Calculated properties

At the r2SCAN+U level, rhombohedral TiNiF$_{6}$ (R$\bar{3}$) shows a volume of 12.6 Å³/atom.
According to r2SCAN meta-GGA, hexagonal Mn$_{2}$Y$_{3}$C$_{6}$ (P6$_{3}$/m) has a states at the Fermi level per eV per atom of its element (Y 4d) of 0.21, a states at the Fermi level per eV per atom of its element (Mn 3d) of 0.38 and a states at the Fermi level per eV per atom of its element (C 2p) of 0.096.
According to HSE06 hybrid DFT, Ra2CdPoO6 (Fm-3m) has a calculated band gap of 0.78 eV.
At the r2SCAN meta-GGA level, Ba2MgZn4Ge3 (P-4m2) shows a plasma frequency of 3.23 eV, a rms Fermi velocity of 5.52 ×10⁵ m/s, a resistivity times mean free path of 28.5 ×10⁻¹⁶ Ω m², a lowest plasma frequency of 1.94 eV, a highest plasma frequency of 3.72 eV and a resistivity times mean free path along best axis of 22.1 ×10⁻¹⁶ Ω m².
According to r2SCAN meta-GGA, orthorhombic AgCa$_{2}$Si$_{3}$ (Fddd) has a bulk modulus of 68 GPa.
According to r2SCAN meta-GGA, orthorhombic Nb$_{2}$TiMgPb$_{4}$O$_{12}$ (Pmm2) has a nearest neighbours (Ti–O) of 1.82 Å, a nearest neighbours (Nb–O) of 1.87 Å, a nearest neighbours (Mg–O) of 2.03 Å and a nearest neighbours (Pb–O) of 2.34 Å.
At the r2SCAN+rVV10 level, tetragonal Tl$_{2}$GeIBrCl$_{2}$ (I4mm) shows a nearest neighbours (Ge–Cl) of 2.57 Å, a nearest neighbours (Ge–Br) of 2.71 Å, a nearest neighbours (Ge–I) of 3.08 Å, a nearest neighbours (Tl–Br) of 3.30 Å and a nearest neighbours (Tl–I) of 3.34 Å.
According to r2SCAN meta-GGA, tetragonal Ir$_{3}$WTi$_{4}$ (P4/mmm) has an electrons per atom (filled shells, Ti 3d) of 2.8, a band centre from the Fermi level (filled shells, Ti 3d) of -2.78 eV, an electrons per atom (filled shells, W 5d) of 5.2, a band centre from the Fermi level (filled shells, W 5d) of -2.03 eV, an electrons per atom (filled shells, Ir 5d) of 8.0 and a band centre from the Fermi level (filled shells, Ir 5d) of -3.89 eV.
According to r2SCAN meta-GGA, orthorhombic Sn$_{2}$InRh$_{3}$Y$_{3}$ (Amm2) has a field gradient Vzz (In) of -1.87 ×10²¹ V/m², a field gradient's asymmetry (In) of 0.89, a quadrupole coupling size (In) of 34.8 MHz, a highest NQR line (In) of 5.42 MHz, a field gradient Vzz (Sn) of -4.91 ×10²¹ V/m² and a field gradient's asymmetry (Sn) of 0.65.
According to r2SCAN shifted to the HSE06 gap, triclinic Ag$_{5}$Br$_{2}$F$_{5}$ (P$\bar{1}$) has a calculated onset above band gap of 0.01 eV, an onset of direct absorption at 10 per μm of 0.61 eV, a direct absorption at 589 nm of 21 per μm and an efficiency of an ideal solar cell 0.5 μm thick by direct absorption of 17.1 %.
At the r2SCAN+rVV10 level, orthorhombic CuAg$_{2}$LiBr$_{4}$ (Pmn2$_{1}$) shows an energy above hull of 57 meV/atom, a cohesive energy of 2.94 eV/atom and a density of 4.81 g/cm³.
According to r2SCAN meta-GGA, orthorhombic CuY$_{2}$P (Amm2) has an electrons per atom (filled shells, Y 4d) of 2.1, a band centre from the Fermi level (filled shells, Y 4d) of -2.23 eV, an electrons per atom (filled shells, Cu 3d) of 9.7, a band centre from the Fermi level (filled shells, Cu 3d) of -3.46 eV, an electrons per atom (filled shells, P 3p) of 4.0 and a band centre from the Fermi level (filled shells, P 3p) of -3.66 eV.